amorphous Al$_2$O$_3$ with 7.2 F atoms/nm², surface Al atom (bonded to F and 4 O, and to O of the adsorbate; 1.8 Å below the adsorbate-free surface's top heavy atom) beside intact adsorbed MeOH, coverage 0.90 per nm² by r2SCAN+rVV10 (remark: one small patch, and a learned potential made the glass; the surface is metastable, as it has a lower form) → length of the Al–F bond 1.82 Å, Al-O bond length (min) 1.84 Å, distance from Al to its farthest bonded O neighbor 2.09 Å, length of the Al-O bond to the adsorbed species 1.93 Å
clean Cu(111), Al atom (bonded to F and 2 C, and to 2 Cu of the surface) of intact adsorbed AlMe2F, coverage 1.14 per nm² by r2SCAN+rVV10 → length of the Al–F bond 1.73 Å, length of the Al–C bond 1.97 Å, minimum adsorbate–substrate bond length d(Al–Cu) 2.67 Å, longest Al–Cu(surf) bond length 2.68 Å, height above the topmost non-hydrogen atom of the adsorbate-free surface 2.3 Å